CuPt-ordered In2AsSb | GGA-PBEsol | lowest zone-center optical phonon frequency (negative if imaginary) 35.39 cm-1